With r2SCAN, we obtain for an O atom (bonded to 2 In and 1 Ga at 1.85 to 2.06 Å) in amorphous InGaZnO4 of low density (5.24 g/cm³) (defect-free, quenched sample 2) (remark: such values missed their lab check; a learned potential made the glass) a quadrupole coupling C_Q of ¹⁷O of 5.13 MHz and a field-gradient asymmetry η of 0.47. Calculations on an O atom (bonded to 2 In and 1 Ga at 1.81 to 2.19 Å) in amorphous In-Ga-Zn oxide (In:Ga:Zn = 2:1:1) (defect-free, quenched sample 7) with r2SCAN with semicore states (remark: such values missed their lab check; a learned potential made the glass) yield a quadrupole coupling C_Q of ¹⁷O of 4.70 MHz.